DFT results

compound	symmetry	case	method	remark	result
dissociation of adsorbed CH3C(CH2)CH3 into adsorbed CH3C(CH)CH3 and H on Ru(0001)	-	-	optB88-vdW//rev-vdW-DF2	the same calculation in rev-vdW-DF2 missed its lab check	ETS − EIS, with the adsorbed reactant as initial state 0.30 eV; energy of the activated complex relative to the reactant in the gas phase -1.05 eV
gaseous In(CH2SiMe3)Cl2	-	name: dichloro(trimethylsilylmethyl)indium	B2GP-PLYP-D3(BJ)//ωB97X-D3(BJ)	not checked against measurements	vertical IE 9.90 eV; adiabatic IP 9.16 eV; E(neutral) − E(anion) with both at the neutral equilibrium geometry 0.20 eV; adiabatic electron affinity (AEA) 1.69 eV; VDE of the anion 2.63 eV
the reaction Ni(iPr-amd)2* → Ni(CH3CH(CH2)NC(CH3)NCH(CH3)CH3)(iPr-amd)* + H* on Al/Ni-terminated NiAl(110) precovered with 21.9 Ni per nm²	-	1.64 nm² cell, iPr-amd: N,N'-diisopropylacetamidinate	harmonic transition-state theory on optB88-vdW//rev-vdW-DF2	the same calculation in rev-vdW-DF2 missed its lab check on clean surfaces' barriers; the barrier may be far too high, as the path may not begin at the reactant's lowest pose; may be too fast, as any rise to the separated fragments isn't counted	base-10 logarithm of the forward reaction rate constant in s⁻¹ at 200 °C 3.1; base-10 logarithm of the forward reaction rate constant in s⁻¹ at 300 °C 4.6; base-10 logarithm of the forward reaction rate constant in s⁻¹ at 400 °C 5.7; log10 of the probability of reaction per surface impingement from the gas at 300 °C 0.0
gaseous SnMe3(iPr-amd)	-	iPr-amd: N,N'-diisopropylacetamidinato	PBE0-D3(BJ)	-	shortest Sn-C bond length (center to ligand) 2.142 Å; d_max(Sn-C), center to ligand 2.171 Å; shortest Sn-N bond length (center to ligand) 2.126 Å; d_max(Sn-N), center to ligand 2.541 Å; q(Sn) of the central atom, IAO 1.27 e; net Bader charge on the Sn center 1.80 e
amorphous In-Ga-Zn-O (In:Ga:Zn = 5:1:6)	-	O atom (bonded to 3 In; 3.48 Å from the defect) at interstitial H (charge +1; as a hydroxyl; nearest metals Zn at 2.4 Å, Zn at 2.4 Å, In at 2.5 Å, Zn at 2.8 Å and In at 2.9 Å)	DFT (r2SCAN)	not checked against measurements; a learned potential made the glass; without the cell's charged background, about 0.2 eV higher per unit of positive charge; with the core hole its sign may differ	O 1s binding energy shift in the initial-state approximation, relative to the O mean in the pristine film -0.02 eV; defect-induced initial-state shift in the O 1s binding energy of the same atom -0.01 eV
gas-phase reaction SiH2I2 + HF → SiHFI2 + H2	-	-	transition-state theory on ωB97M(2)//PBE0-D3(BJ)	not checked against measurements; the barrier from the reactants' complex may be much higher	common logarithm of the pseudo-unimolecular rate constant in s⁻¹ at 200 °C with the co-reactant at 100 Pa -11.8; common logarithm of the pseudo-unimolecular rate constant in s⁻¹ at 300 °C with the co-reactant at 100 Pa -9.1; common logarithm of the pseudo-unimolecular rate constant in s⁻¹ at 400 °C with the co-reactant at 100 Pa -7.3
Gd- and Nb-codoped o-HfO2 (Pca2₁), Gd at 12.5% and Nb at 12.5% of the cation sublattice	-	no applied stress, one quasirandom Hf24Gd4Nb4O64 supercell, single-domain homogeneous reversal by way of the T phase (P4_2/nmc)	HSE06 on r²SCAN+rVV10 geometries	4f levels left out	computed band-gap energy (at the transition state) 4.7 eV
h-boron nitride	P63/mmc, hexagonal	B-on-N antisite (BN), at the measured lattice, charge -2, atom: B with 4 B at 1.59 to 1.87 Å, part of the defect	r²SCAN ΔSCF	such values missed their lab check, which had only other elements	change in boron 1s binding energy from its perfect-crystal value -8.75 eV; initial-state term of ΔEB(B 1s) (defective minus perfect crystal) -7.93 eV; core-hole screening component of the boron 1s XPS chemical shift vs. the defect-free crystal -0.82 eV
sulfur substituted for silicon at the (111) twin boundary in MnP-structured NiSi	-	0.88 solutes per nm² of boundary	DFT-PBEsol	not checked against measurements	energy of segregation from the same kind of site in bulk NiSi to the most stable site (negative if bound) -0.55 eV
HfO2:Si (Pca2₁, Si on 6.25% of cation sites)	-	biaxially strained (0%) (111) film, single Hf30Si2O64 SQS, coherent polarization reversal, O-crossing path through Pbcm (cation planes traversed)	HSE06 on r²SCAN+rVV10 geometries	not checked against measurements	energy barrier for polarization reversal 215.0 meV per formula unit
NH* → H* + N* on the Si-terminated IrSi(011) surface (b < a < c setting)	-	-	rev-vdW-DF2	this method missed its lab check	ETS − EIS, with the adsorbed reactant as initial state 1.49 eV
silicon	-	Au substitutional neighboring an interstitial H atom (Au_Si–H_i), charge +1, spin 1/2, about C1 symmetry, nucleus: Si with 4 Si at 2.36 to 2.37 Å, 3.8 Å from the atom with the most spin	r²SCAN on HSE06 geometries	the isotropic part lacks core polarization	isotropic hyperfine interaction with the ²⁹Si nucleus -17.2 MHz; ²⁹Si anisotropic HFCC A_aniso (A∥ = A_iso + 2A_aniso) -3.91 MHz